Crystal, Space group, Method, Result
W3TeSe5, P-62m, r²SCAN with spin-orbit coupling, VB-edge spin splitting Δv from r2SCAN 0.000 meV; r2SCAN k-linear spin-splitting coefficient at the VBM 0.02 eV Å; Rashba contribution to the spin texture at the valence band edge (r2SCAN) 0.00 %; r2SCAN spin splitting at the conduction band minimum 0.000 meV; CBM k-linear spin-splitting strength (r2SCAN+SOC) 0.02 eV Å
KLiAgAsSe2S2, C2, r²SCAN with spin-orbit coupling, VB-edge spin splitting Δv from r2SCAN 6 meV; r2SCAN k-linear spin-splitting coefficient at the VBM 0.16 eV Å; Rashba contribution to the spin texture at the valence band edge (r2SCAN) 11 %; r2SCAN share of the spin texture along one axis near the VBM 97 %; overall proportion of VBM spin polarization along one axis from r2SCAN 97 %
PbB4O7, Pmn21, r²SCAN with spin-orbit coupling, VB-edge spin splitting Δv from r2SCAN 1 meV; r2SCAN k-linear spin-splitting coefficient at the VBM 0.04 eV Å; Rashba contribution to the spin texture at the valence band edge (r2SCAN) 0.00 %; r2SCAN spin splitting at the conduction band minimum 0.000 meV; CBM k-linear spin-splitting strength (r2SCAN+SOC) 0.03 eV Å
ZnSbO3F, Cm, r²SCAN with spin-orbit coupling, VB-edge spin splitting Δv from r2SCAN 1 meV; r2SCAN spin splitting at the conduction band minimum 0.000 meV; CBM k-linear spin-splitting strength (r2SCAN+SOC) 0.02 eV Å; Rashba-like share of the spin pattern at the bottom of the conduction band (r2SCAN meta-GGA) 0.00 %; valley splitting Δv of the valence band edge at the r²SCAN level 1 meV
Hg2GeTe4, I-4, r²SCAN with spin-orbit coupling, VB-edge spin splitting Δv from r2SCAN 8 meV; r2SCAN k-linear spin-splitting coefficient at the VBM 0.76 eV Å; Rashba contribution to the spin texture at the valence band edge (r2SCAN) 0.00 %; r2SCAN spin splitting at the conduction band minimum 2 meV; CBM k-linear spin-splitting strength (r2SCAN+SOC) 0.46 eV Å
Hg2AgBa2CsTe2Se2F2, Cm, r²SCAN with spin-orbit coupling, VB-edge spin splitting Δv from r2SCAN 61 meV; r2SCAN k-linear spin-splitting coefficient at the VBM 0.85 eV Å; Rashba contribution to the spin texture at the valence band edge (r2SCAN) 50 %; r2SCAN share of the spin texture along one axis near the VBM 100 %; overall proportion of VBM spin polarization along one axis from r2SCAN 100 %
Al6Hg3Ge2SiAs12, I222, r²SCAN with spin-orbit coupling, VB-edge spin splitting Δv from r2SCAN 0.000 meV; r2SCAN k-linear spin-splitting coefficient at the VBM 0.21 eV Å; Rashba contribution to the spin texture at the valence band edge (r2SCAN) 0.00 %; r2SCAN spin splitting at the conduction band minimum 0.000 meV; CBM k-linear spin-splitting strength (r2SCAN+SOC) 0.15 eV Å
NbPtAl, F-43m, r²SCAN with spin-orbit coupling, VB-edge spin splitting Δv from r2SCAN 5 meV; r2SCAN k-linear spin-splitting coefficient at the VBM 0.48 eV Å; Rashba contribution to the spin texture at the valence band edge (r2SCAN) 0.00 %; r2SCAN spin splitting at the conduction band minimum 7 meV; CBM k-linear spin-splitting strength (r2SCAN+SOC) 0.66 eV Å